First-principles data

Zn₂HfTiN₄ [No. 82]
functional: DFT-r2SCAN
electron density-of-states effective mass: 0.78 m_0
electron effective mass in the lightest direction: 0.65 m_0
effective electron mass m_n* in the direction of largest mass: 1.18 m_0
energy of the next band above the CBM at the same k-point, relative to the CBM: 0.89 eV
density of states effective mass of holes m_dh: 3.28 m_0
hole effective mass in the lightest direction: 1.21 m_0

ScTiNi2Si2 [P21/m]
functional: r²SCAN, for the best-conducting or the mean polarisation
E_pl of the lowest plasmon mode (best-conducting or average polarization): 18.07 eV

LaMg₂Zn₂ [No. 139]
functional: DFT-PBEsol
magnetization M: 0.00 μB/atom

ThRuSn [No. 129]
functional: DFT-r2SCAN
average volume per atom: 24.4 Å³ per atom

Pb2WO5 [Cc]
functional: at 0 K, r²SCAN
maximum clamped Pockels coefficient r^S: 12.72 pm/V
n³r^S in the optimum orientation: 211.7 pm/V
largest clamped electro-optic figure of merit n³r/ε with ε along the field: 3.41 pm/V

K2TiTe2Se [Cmc21]
functional: r²SCAN+rVV10
average volume per atom: 35.2 Å³ per atom

CaScNb₂N₄ [No. 164]
functional: DFT-r2SCAN
crystal density: 5.95 g/cm3
ΔE vs. competing phases: 23 meV atom⁻¹
energy of cohesion: 6.37 eV/atom
electronic density of states at the Fermi level N(E_F): 0.37 per eV per atom

TlLaSiS4 [P21]
functional: DFT-r2SCAN
heat of formation: -1.43 eV/atom